DFT results

CuAg3I4 (P-43m) was studied in PBEsol (remark: doubtful), where its average high-frequency dielectric constant equals 5.939.
Within r²SCAN, Lu2S3 (R-3c) is found to have an average high-frequency dielectric constant of 5.790, a n∞ (orientational average) of 2.406 and a refractive index difference ne − no of -0.015.
Within PBE, monoclinic SnGe2O6 (C2) is found to have an average high-frequency dielectric constant of 3.292 and a n∞ (orientational average) of 1.814.
Within PBEsol+D3(BJ), tetragonal AlBAs2 (P-4m2) (remark: doubtful) is found to have an average high-frequency dielectric constant of 11.70 and a n∞ (orientational average) of 3.421.